crystal	case	method	remark	result
gas-phase ligand-exchange reaction HfCl<sub>4</sub> + AlH<sub>3</sub> → HfHCl<sub>3</sub> + AlH<sub>2</sub>Cl	-	collision-limit rate theory on ωB97M-V//ωB97X-D3(BJ)	not checked against measurements; no saddle was found, and the real rate may be far lower	base-10 logarithm of an upper limit to the limiting high-pressure rate constant k<sub>∞</sub> in cm³ molecule⁻¹ s⁻¹ at 100 °C -12.5; base-10 logarithm of an upper limit to the limiting high-pressure rate constant k<sub>∞</sub> in cm³ molecule⁻¹ s⁻¹ at 200 °C -11.5; base-10 logarithm of an upper limit to the limiting high-pressure rate constant k<sub>∞</sub> in cm³ molecule⁻¹ s⁻¹ at 300 °C -10.8; base-10 logarithm of an upper limit to the limiting high-pressure rate constant k<sub>∞</sub> in cm³ molecule⁻¹ s⁻¹ at 400 °C -10.4
gas-phase ligand-exchange reaction HfI<sub>4</sub> + Al(CH<sub>3</sub>)<sub>2</sub>Cl → HfClI<sub>3</sub> + Al(CH<sub>3</sub>)<sub>2</sub>I	-	collision-limit rate theory on CCSD(T)//ωB97X-D3(BJ)	not checked against measurements; no saddle was found, and the real rate may be far lower	base-10 logarithm of an upper limit to the limiting high-pressure rate constant k<sub>∞</sub> in cm³ molecule⁻¹ s⁻¹ at 100 °C -9.7; base-10 logarithm of an upper limit to the limiting high-pressure rate constant k<sub>∞</sub> in cm³ molecule⁻¹ s⁻¹ at 200 °C -9.6; base-10 logarithm of an upper limit to the limiting high-pressure rate constant k<sub>∞</sub> in cm³ molecule⁻¹ s⁻¹ at 300 °C -9.6; base-10 logarithm of an upper limit to the limiting high-pressure rate constant k<sub>∞</sub> in cm³ molecule⁻¹ s⁻¹ at 400 °C -9.6
gas-phase reaction Al(CH3CH(CH3)O)(CH3)2 + Si(O)(OSiH3)3 → Al(CH3C(CH3)O)(CH3)2 + Si(OH)(OSiH3)3	second reactant: a molecular model of a non-bridging oxygen, which is an Si-O radical; surface modeled: silica	collision theory for hard spheres 5 Å across	not checked against measurements; no saddle was found, and the real rate may be far lower; the pair has a much lower bound form, so the molecule may stay on the site instead; the pair may be trapped as a complex	base-10 logarithm of an upper limit to the limiting high-pressure rate constant k<sub>∞</sub> in cm³ molecule⁻¹ s⁻¹ at 100 °C -9.6; base-10 logarithm of an upper limit to the limiting high-pressure rate constant k<sub>∞</sub> in cm³ molecule⁻¹ s⁻¹ at 200 °C -9.5; base-10 logarithm of an upper limit to the limiting high-pressure rate constant k<sub>∞</sub> in cm³ molecule⁻¹ s⁻¹ at 300 °C -9.5; base-10 logarithm of an upper limit to the limiting high-pressure rate constant k<sub>∞</sub> in cm³ molecule⁻¹ s⁻¹ at 400 °C -9.5
exchange reaction HfI4(g) + AlCl3(g) → HfClI3(g) + AlCl2I(g)	-	collision-limit rate theory on PBE0-D3(BJ)//ωB97X-D3(BJ)	not checked against measurements; no saddle was found, and the real rate may be far lower	base-10 logarithm of an upper limit to the limiting high-pressure rate constant k<sub>∞</sub> in cm³ molecule⁻¹ s⁻¹ at 100 °C -9.7; base-10 logarithm of an upper limit to the limiting high-pressure rate constant k<sub>∞</sub> in cm³ molecule⁻¹ s⁻¹ at 200 °C -9.6; base-10 logarithm of an upper limit to the limiting high-pressure rate constant k<sub>∞</sub> in cm³ molecule⁻¹ s⁻¹ at 300 °C -9.6; base-10 logarithm of an upper limit to the limiting high-pressure rate constant k<sub>∞</sub> in cm³ molecule⁻¹ s⁻¹ at 400 °C -9.6
the gas-phase ligand exchange Ti(N(CH3)2)4 + AlH3 → TiH(N(CH3)2)3 + AlH2(N(CH3)2)	-	collision-limit rate theory on r²SCAN-D4//ωB97X-D3(BJ)	not checked against measurements; no saddle was found, and the real rate may be far lower; the pair may be trapped as a complex	base-10 logarithm of an upper limit to the limiting high-pressure rate constant k<sub>∞</sub> in cm³ molecule⁻¹ s⁻¹ at 100 °C -9.4; base-10 logarithm of an upper limit to the limiting high-pressure rate constant k<sub>∞</sub> in cm³ molecule⁻¹ s⁻¹ at 200 °C -9.4; base-10 logarithm of an upper limit to the limiting high-pressure rate constant k<sub>∞</sub> in cm³ molecule⁻¹ s⁻¹ at 300 °C -9.3; base-10 logarithm of an upper limit to the limiting high-pressure rate constant k<sub>∞</sub> in cm³ molecule⁻¹ s⁻¹ at 400 °C -9.3
gas-phase formation of Rh(CH<sub>3</sub>O)(CO)<sub>2</sub> and HCl from RhCl(CO)<sub>2</sub> and CH<sub>3</sub>OH by protonolysis	-	collision-limit rate theory on PW6B95-D3(BJ)//ωB97X-D3(BJ)	the same calculation in ωB97M-V missed its lab check on rates; no saddle was found, and the real rate may be far lower	base-10 logarithm of an upper limit to the limiting high-pressure rate constant k<sub>∞</sub> in cm³ molecule⁻¹ s⁻¹ at 100 °C -21.0; base-10 logarithm of an upper limit to the limiting high-pressure rate constant k<sub>∞</sub> in cm³ molecule⁻¹ s⁻¹ at 200 °C -18.7; base-10 logarithm of an upper limit to the limiting high-pressure rate constant k<sub>∞</sub> in cm³ molecule⁻¹ s⁻¹ at 300 °C -17.1; base-10 logarithm of an upper limit to the limiting high-pressure rate constant k<sub>∞</sub> in cm³ molecule⁻¹ s⁻¹ at 400 °C -16.0
the gas-phase protolysis AlCl3 + HN(CH3)2 → Al(N(CH3)2)Cl2 + HCl	-	collision-limit rate theory on r²SCAN-D4//ωB97X-D3(BJ)	the same calculation in ωB97M-V missed its lab check on rates; no saddle was found, and the real rate may be far lower; the pair may be trapped as a complex	base-10 logarithm of an upper limit to the limiting high-pressure rate constant k<sub>∞</sub> in cm³ molecule⁻¹ s⁻¹ at 100 °C -17.7; base-10 logarithm of an upper limit to the limiting high-pressure rate constant k<sub>∞</sub> in cm³ molecule⁻¹ s⁻¹ at 200 °C -16.2; base-10 logarithm of an upper limit to the limiting high-pressure rate constant k<sub>∞</sub> in cm³ molecule⁻¹ s⁻¹ at 300 °C -15.1; base-10 logarithm of an upper limit to the limiting high-pressure rate constant k<sub>∞</sub> in cm³ molecule⁻¹ s⁻¹ at 400 °C -14.3
the gas-phase reaction Al(CH3CH(CH3)O)(CH3)2 + Si(NH2)(OSiH3)3 → Al(NHSi(OSiH3)3)(CH3)2 + CH3CH(CH3)OH	second reactant: a molecular model of an amino group on oxide; surface modeled: silicon oxynitride	collision-limit rate theory on ωB97M-V//ωB97X-D3(BJ)	not checked against measurements; no saddle was found, and the real rate may be far lower; the pair has a much lower bound form, so the molecule may stay on the site instead; the new group bends back onto the metal, which a surface may not allow	base-10 logarithm of an upper limit to the limiting high-pressure rate constant k<sub>∞</sub> in cm³ molecule⁻¹ s⁻¹ at 100 °C -15.7; base-10 logarithm of an upper limit to the limiting high-pressure rate constant k<sub>∞</sub> in cm³ molecule⁻¹ s⁻¹ at 200 °C -14.7; base-10 logarithm of an upper limit to the limiting high-pressure rate constant k<sub>∞</sub> in cm³ molecule⁻¹ s⁻¹ at 300 °C -14.1; base-10 logarithm of an upper limit to the limiting high-pressure rate constant k<sub>∞</sub> in cm³ molecule⁻¹ s⁻¹ at 400 °C -13.6
reaction ScBr<sub>3</sub>(g) + SiH<sub>3</sub>N(CH<sub>3</sub>)<sub>2</sub>(g) → Sc(N(CH<sub>3</sub>)<sub>2</sub>)Br<sub>2</sub>(g) + SiH<sub>3</sub>Br(g) (ligand exchange)	-	collision-limit rate theory on r²SCAN-D4//ωB97X-D3(BJ)	not checked against measurements; no saddle was found, and the real rate may be far lower; the pair may be trapped as a complex	base-10 logarithm of an upper limit to the limiting high-pressure rate constant k<sub>∞</sub> in cm³ molecule⁻¹ s⁻¹ at 100 °C -15.1; base-10 logarithm of an upper limit to the limiting high-pressure rate constant k<sub>∞</sub> in cm³ molecule⁻¹ s⁻¹ at 200 °C -14.0; base-10 logarithm of an upper limit to the limiting high-pressure rate constant k<sub>∞</sub> in cm³ molecule⁻¹ s⁻¹ at 300 °C -13.2; base-10 logarithm of an upper limit to the limiting high-pressure rate constant k<sub>∞</sub> in cm³ molecule⁻¹ s⁻¹ at 400 °C -12.7
gas-phase ligand-exchange reaction MoO<sub>2</sub>F<sub>2</sub> + Al(CH<sub>3</sub>)<sub>3</sub> → MoO<sub>2</sub>(CH<sub>3</sub>)F + Al(CH<sub>3</sub>)<sub>2</sub>F	-	collision theory for hard spheres 5 Å across	not checked against measurements; no saddle was found, and the real rate may be far lower	base-10 logarithm of an upper limit to the limiting high-pressure rate constant k<sub>∞</sub> in cm³ molecule⁻¹ s⁻¹ at 100 °C -9.5; base-10 logarithm of an upper limit to the limiting high-pressure rate constant k<sub>∞</sub> in cm³ molecule⁻¹ s⁻¹ at 200 °C -9.5; base-10 logarithm of an upper limit to the limiting high-pressure rate constant k<sub>∞</sub> in cm³ molecule⁻¹ s⁻¹ at 300 °C -9.4; base-10 logarithm of an upper limit to the limiting high-pressure rate constant k<sub>∞</sub> in cm³ molecule⁻¹ s⁻¹ at 400 °C -9.4
exchange reaction MoO2Br2(g) + AlCl3(g) → MoO2BrCl(g) + AlBrCl2(g)	-	collision-limit rate theory on r²SCAN-D4//ωB97X-D3(BJ)	not checked against measurements; no saddle was found, and the real rate may be far lower	base-10 logarithm of an upper limit to the limiting high-pressure rate constant k<sub>∞</sub> in cm³ molecule⁻¹ s⁻¹ at 100 °C -10.0; base-10 logarithm of an upper limit to the limiting high-pressure rate constant k<sub>∞</sub> in cm³ molecule⁻¹ s⁻¹ at 200 °C -9.8; base-10 logarithm of an upper limit to the limiting high-pressure rate constant k<sub>∞</sub> in cm³ molecule⁻¹ s⁻¹ at 300 °C -9.7; base-10 logarithm of an upper limit to the limiting high-pressure rate constant k<sub>∞</sub> in cm³ molecule⁻¹ s⁻¹ at 400 °C -9.7
gas-phase abstraction reaction of Br atoms with SiH<sub>3</sub>CH<sub>3</sub> to give SiH<sub>2</sub>CH<sub>3</sub> and HBr	-	collision-limit rate theory on PBE0-D3(BJ)//ωB97X-D3(BJ)	no saddle was found, and the real rate may be far lower	base-10 logarithm of an upper limit to the limiting high-pressure rate constant k<sub>∞</sub> in cm³ molecule⁻¹ s⁻¹ at 100 °C -9.6; base-10 logarithm of an upper limit to the limiting high-pressure rate constant k<sub>∞</sub> in cm³ molecule⁻¹ s⁻¹ at 200 °C -9.4; base-10 logarithm of an upper limit to the limiting high-pressure rate constant k<sub>∞</sub> in cm³ molecule⁻¹ s⁻¹ at 300 °C -9.4; base-10 logarithm of an upper limit to the limiting high-pressure rate constant k<sub>∞</sub> in cm³ molecule⁻¹ s⁻¹ at 400 °C -9.3
the gas-phase ligand exchange Ni(CH2CHCH2)Cp + AlH(CH3)2 → NiHCp + Al(CH2CHCH2)(CH3)2	-	collision-limit rate theory on PBE0-D3(BJ)//ωB97X-D3(BJ)	not checked against measurements; no saddle was found, and the real rate may be far lower; needs a change of spin, so may be far slower	upper limit on log10 of the high-pressure limiting rate coefficient in cm³ molecule⁻¹ s⁻¹ for the triplet channel at 100 °C -17.9; upper limit on log10 of the high-pressure limiting rate coefficient in cm³ molecule⁻¹ s⁻¹ for the triplet channel at 200 °C -15.7; upper limit on log10 of the high-pressure limiting rate coefficient in cm³ molecule⁻¹ s⁻¹ for the triplet channel at 300 °C -14.2; upper limit on log10 of the high-pressure limiting rate coefficient in cm³ molecule⁻¹ s⁻¹ for the triplet channel at 400 °C -13.1
gas-phase ligand-exchange reaction MoOF<sub>4</sub> + Al(CH<sub>3</sub>)<sub>2</sub>Cl → MoOClF<sub>3</sub> + Al(CH<sub>3</sub>)<sub>2</sub>F	-	collision-limit rate theory on CCSD(T)//ωB97X-D3(BJ)	not checked against measurements; no saddle was found, and the real rate may be far lower	base-10 logarithm of an upper limit to the limiting high-pressure rate constant k<sub>∞</sub> in cm³ molecule⁻¹ s⁻¹ at 100 °C -9.6; base-10 logarithm of an upper limit to the limiting high-pressure rate constant k<sub>∞</sub> in cm³ molecule⁻¹ s⁻¹ at 200 °C -9.5; base-10 logarithm of an upper limit to the limiting high-pressure rate constant k<sub>∞</sub> in cm³ molecule⁻¹ s⁻¹ at 300 °C -9.5; base-10 logarithm of an upper limit to the limiting high-pressure rate constant k<sub>∞</sub> in cm³ molecule⁻¹ s⁻¹ at 400 °C -9.4
the gas-phase ligand exchange NbBr5 + BH3 → NbHBr4 + BH2Br	-	collision-limit rate theory on r²SCAN-D4//ωB97X-D3(BJ)	not checked against measurements; no saddle was found, and the real rate may be far lower	base-10 logarithm of an upper limit to the limiting high-pressure rate constant k<sub>∞</sub> in cm³ molecule⁻¹ s⁻¹ at 100 °C -10.0; base-10 logarithm of an upper limit to the limiting high-pressure rate constant k<sub>∞</sub> in cm³ molecule⁻¹ s⁻¹ at 200 °C -9.6; base-10 logarithm of an upper limit to the limiting high-pressure rate constant k<sub>∞</sub> in cm³ molecule⁻¹ s⁻¹ at 300 °C -9.5; base-10 logarithm of an upper limit to the limiting high-pressure rate constant k<sub>∞</sub> in cm³ molecule⁻¹ s⁻¹ at 400 °C -9.3
gas-phase protolysis Ir(acac)(cod) + CH3OH → Ir(CH3O)(cod) + Hacac	Hacac: acetylacetone (enol), acac: acetylacetonate, cod: 1,5-cyclooctadiene	collision-limit rate theory on PW6B95-D3(BJ)//ωB97X-D3(BJ)	the same calculation in ωB97M-V missed its lab check on rates; no saddle was found, and the real rate may be far lower	base-10 logarithm of an upper limit to the limiting high-pressure rate constant k<sub>∞</sub> in cm³ molecule⁻¹ s⁻¹ at 100 °C -28.0; base-10 logarithm of an upper limit to the limiting high-pressure rate constant k<sub>∞</sub> in cm³ molecule⁻¹ s⁻¹ at 200 °C -23.7; base-10 logarithm of an upper limit to the limiting high-pressure rate constant k<sub>∞</sub> in cm³ molecule⁻¹ s⁻¹ at 300 °C -20.8; base-10 logarithm of an upper limit to the limiting high-pressure rate constant k<sub>∞</sub> in cm³ molecule⁻¹ s⁻¹ at 400 °C -18.8